Calculations on an F atom (bonded to 2 Hf of the surface) of reacted ClF3 (split into ClF2 (on Hf) and F (on Hf)) on amorphous HfO2 with 6.7 F per nm² (coverage 0.84 per nm²) with PBEsol ΔSCF on r2SCAN+rVV10 geometries (remark: its lab check passed, but had no case like this; one small patch, and a learned potential made the glass; the surface is metastable, as it has a lower form; other products may be lower) yield a core-level F 1s binding energy (from the vacuum level of the adsorbate-free surface, calibrated to one measured line) of 689.97 eV.

Calculations on an F atom (in F5Mo; bonded to Mo, and to In of the surface; F-Mo 2.07 Å, F-surface In 2.17 Å) of reacted MoF6 (split into F5MoO (with O from the slab, on In) and F (on In)) on bare bixbyite In2O3(111) (coverage 0.56 per nm²) with r2SCAN ΔSCF on r2SCAN+rVV10 geometries (remark: its lab check passed, but had no case like this; other products may be lower) yield a core-level F 1s binding energy (from the vacuum level of the adsorbate-free surface, calibrated to one measured line) of 690.17 eV.